{"formula": "Mg2Rh5SiB2", "sg": "P4/mbm", "xc": "r²SCAN", "reflectance at a wavelength of 450 nm [%]": 41, "reflectance at a wavelength of 550 nm [%]": 48, "reflectance at a wavelength of 633 nm [%]": 47, "reflectance at a wavelength of 650 nm [%]": 47}
{"formula": "orthorhombic Mg1 Pd5 Pt2", "sg": "#55", "xc": "r²SCAN", "volume-normalised absorption cross-section of a small spherical particle in water over 400–700 nm [μm²/μm³]": 15, "volume-normalised absorption cross-section of a small spherical particle in water over 700–1350 nm [μm²/μm³]": 3.1}
{"formula": "BaZrF6", "sg": "P21/c", "xc": "r²SCAN", "magnitude of e²qQ/h at the Zr site [MHz]": 34.5, "maximum zirconium nuclear quadrupole resonance (NQR) frequency [MHz]": 9.29}
{"formula": "Mn3Pd12Ga", "sg": "P4/mmm", "xc": "r²SCAN", "electric field gradient Vzz at Ga [×10²¹ V/m²]": -0.63, "Ga quadrupolar asymmetry parameter ηQ": 0.00, "magnitude of e²qQ/h at the Ga site [MHz]": 2.60, "maximum gallium nuclear quadrupole resonance (NQR) frequency [MHz]": 1.30}